Calculations on Ta substituting for Sc (Ta_{Sc}) (site 2 of 2) in O6 Sc1 Y3 (space group R-3) (1 of 4 replaced) with PBEsol yield a total spin moment per cell of 1.981 Bohr magnetons and a largest on-site spin moment of 1.072 Bohr magnetons.
Calculations on a neutral missing O atom (v_{O}) (next to 1 Al and 2 Ta) in Al1 O8 Sc1 Ta2 (space group P2/m) (24-atom supercell) with optB86b-vdW yield a calculated maximum gap around the Fermi energy of 1.987 eV and a calculated HOMO-LUMO energy gap ΔE_HL of 0.182 eV.